Computed values

Compound	Space group	Case	Method	Result	expt.
AgTe$_{3}$	No. 123	-	r²SCAN+rVV10	calculated density 7.22 g/cc; energy relative to the most stable decomposition products 39 meV atom⁻¹; atomization energy per atom 2.66 eV per atom; Fermi-level density of states 0.48 per eV per atom	-
CaPoO$_{3}$	No. 62	-	r²SCAN	calculated density 6.74 g/cc; energy relative to the most stable decomposition products 54 meV atom⁻¹; atomization energy per atom 4.51 eV per atom	-
ordered Cs$_{0.5}$K$_{0.5}$MgF$_{3}$	No. 225	-	r²SCAN	calculated density 4.05 g/cc; energy relative to the most stable decomposition products 46 meV atom⁻¹; atomization energy per atom 4.51 eV per atom	-
PbGeS$_{2}$	No. 11	-	rev-vdW-DF2	calculated density 6.01 g/cc; energy relative to the most stable decomposition products 51 meV atom⁻¹	-
Ca$_{2}$Ir$_{2}$I	No. 187	-	r²SCAN	calculated density 7.29 g/cc; atomization energy per atom 4.85 eV per atom; Fermi-level density of states 0.355 per eV per atom	-
Nb$_{3}$SCl$_{7}$	No. 156	-	r²SCAN+rVV10	calculated density 3.82 g/cc; energy relative to the most stable decomposition products -60 meV atom⁻¹; atomization energy per atom 4.62 eV per atom	-
anti-CdCl2-type Cs$_{2}$O	-	-	r²SCAN+rVV10	calculated density 4.89 g/cc; energy relative to the most stable decomposition products -151 meV atom⁻¹; atomization energy per atom 2.66 eV per atom	density = 4.65 g/cm³ (hexagonal, 298 K), cohesive energy = 173 kcal/mol, or 2.501 eV per atom (atomization energy per formula unit)
BaAl$_{2}$Si$_{2}$	No. 139	-	GGA-PBEsol	calculated density 3.86 g/cc; Fermi-level density of states 0.23 per eV per atom	-
LiBaH3	Pm-3m	-	r²SCAN	calculated density 3.83 g/cc; energy relative to the most stable decomposition products -58 meV atom⁻¹; atomization energy per atom 2.75 eV per atom	density = 3.756 g/cm³ (perovskite, X-ray powder diffraction)
potarite (PdHg)	-	-	GGA-PBE	calculated density 14.16 g/cc; energy relative to the most stable decomposition products -19 meV atom⁻¹; atomization energy per atom 2.12 eV per atom; Fermi-level density of states 0.26 per eV per atom	density = 15.09 g/cm³ (potarite, tetragonal, from X-ray cell)
RhInGe	No. 129	spin-paired calculation	r²SCAN+rVV10	calculated density 8.99 g/cc; atomization energy per atom 4.53 eV per atom; Fermi-level density of states 0.45 per eV per atom	-
1T-NbS$_{2}$	-	-	optB86b-vdW	calculated density 4.57 g/cc; energy relative to the most stable decomposition products 32 meV atom⁻¹; Fermi-level density of states 0.59 per eV per atom	NbS2 (phase not stated): density = 4.4 g/cm³
LaRh$_{3}$Si$_{2}$	No. 74	-	r²SCAN	calculated density 8.49 g/cc; energy relative to the most stable decomposition products -55 meV atom⁻¹; atomization energy per atom 6.04 eV per atom; Fermi-level density of states 0.16 per eV per atom	-
Nb$_{2}$Sn$_{5}$	No. 2	-	r²SCAN	calculated density 8.00 g/cc; energy relative to the most stable decomposition products 56 meV atom⁻¹; atomization energy per atom 4.21 eV per atom; Fermi-level density of states 0.47 per eV per atom	-
Mg$_{2}$In	No. 189	-	r²SCAN	calculated density 4.01 g/cc; energy relative to the most stable decomposition products -7 meV atom⁻¹; atomization energy per atom 2.07 eV per atom; Fermi-level density of states 0.32 per eV per atom	-
Ba$_{4}$ZnO$_{2}$N$_{2}$	No. 139	-	r²SCAN+rVV10	calculated density 5.77 g/cc; energy relative to the most stable decomposition products 13 meV atom⁻¹; atomization energy per atom 4.49 eV per atom	-
BiInO3	Pnma	-	r²SCAN	calculated density 8.99 g/cc; energy relative to the most stable decomposition products 36 meV atom⁻¹; atomization energy per atom 4.17 eV per atom	-
SrTaSbO$_{6}$	No. 149	-	GGA-PBE	calculated density 5.98 g/cc; energy relative to the most stable decomposition products 42 meV atom⁻¹; atomization energy per atom 5.87 eV per atom	-
CsNbB$_{2}$O$_{6}$	No. 31	-	r²SCAN+rVV10	calculated density 3.94 g/cc; energy relative to the most stable decomposition products -12 meV atom⁻¹; atomization energy per atom 6.47 eV per atom	-
Li$_{3}$TeI	No. 164	-	r²SCAN+rVV10	calculated density 3.43 g/cc; energy relative to the most stable decomposition products 33 meV atom⁻¹; atomization energy per atom 2.98 eV per atom	-
CeZrRe3Ru	P-3m1	-	GGA-PBE	calculated density 13.63 g/cc; energy relative to the most stable decomposition products 51 meV atom⁻¹; atomization energy per atom 7.07 eV per atom; Fermi-level density of states 1.06 per eV per atom	-
Pd$_{9}$B	No. 8	-	r²SCAN	calculated density 11.21 g/cc; energy relative to the most stable decomposition products 28 meV atom⁻¹; atomization energy per atom 4.42 eV per atom; Fermi-level density of states 1.13 per eV per atom	-
Hf$_{4}$CS	No. 194	-	r²SCAN	calculated density 11.84 g/cc; atomization energy per atom 6.92 eV per atom; Fermi-level density of states 0.55 per eV per atom	-
LaZnGa	P63mc	-	GGA-PBEsol	calculated density 6.82 g/cc; Fermi-level density of states 0.11 per eV per atom	-